With PET-OMat-S+D3(BJ) (machine-learned potential), we obtain for monoclinic Ba$_{2}$Ca$_{2}$IBr$_{7}$ in Cm (remark: without LO-TO splitting) an ω$_{max}$(Γ) of 200 1/cm.